Computed values

At the HISS level, interstitial C near the SiO2/4H-SiC interfaces on both polar faces (model 3) (depth 1.3 Å in the amorphous SiO2 from interface 1 with the Si-face (0001) 4H-SiC, bonds to 1 O and 1 Si when charged +2, to 1 O and 2 Si when charged -2) (remark: one site in one model; shallow levels aren't counted; includes a wider rearrangement of the stack) shows a favoured charge state with the Fermi energy at the 4H-SiC VBM of 2 e and a stable defect charge in the n-type limit (E_F = E_CBM) of 4H-SiC of -1 e.